First-principles data

* Cd2SSe [R3m]: PBE calculated maximum gap around the Fermi energy 0.721 eV, calculated electronic gap between occupied and empty levels 0.721 eV
* rhombohedral AlSb [R-3m, No. 166], 2D sheet, 2 layers thick: r2SCAN+D4 workfunction 4.23 eV; vs observed: AlSb (zincblende, F-43m): work function = 4.86 eV
* SnGeTe2Se2, 2D sheet: PBE average nearest-neighbor distance ⟨dNN⟩ 2.727 Å, thickness between the outermost atoms 3.671 Å, a 3.830 Å, lattice parameter b 6.789 Å, mean Se–neighbor distance (3 nearest neighbors) 2.687 Å, mean Te–neighbor distance (3 nearest neighbors) 2.896 Å
* orthorhombic Mn3FeRu2As3 [Amm2, No. 38]: SevenNet-l3i5 (machine-learned potential) bulk modulus K 175 GPa